DFT results

rev-vdW-DF2//r²SCAN+rVV10 predicts that the reaction MoOF4 → MoOF3* + F* (opening one of the surface's Si-Si bonds) on Si(100)-(2×1) with two H per dimer, one on each dimer atom (supercell area of 1.18 nm²) (remark: not checked against measurements) has a reaction energy (from the separated reactants to the adsorbed products) of -0.33 eV.

r²SCAN+rVV10//rev-vdW-DF2 gives the surface reaction NH₃(ads) + Cl(ads) → NH₂(ads) + HCl(ads) on Rh(111) bearing 4.0 preadsorbed Cl per nm² (A = 1.01 nm²) (remark: not checked against measurements; an adsorbed state may be short-lived; the slab's lower magnetic state isn't used) a reaction energy (each species adsorbed separately) of 1.58 eV.

optB88-vdW//rev-vdW-DF2 gives the reaction Ti(CH3CH(CH3)O)4* → Ti(CH3CH(CH3)O)3(CH3C(CH3)O)* + H* on Si-terminated C49-TiSi2(021) (axes a < c < b) (remark: this method puts whole depositions too far uphill) a reaction energy (each species adsorbed separately) of -0.36 eV.

optB88-vdW//rev-vdW-DF2 gives the surface reaction CHCF_ads → CCF_ads + H_ads on single-crystal Ir(111) (remark: not checked against measurements) a reaction energy (each species adsorbed separately) of 0.81 eV.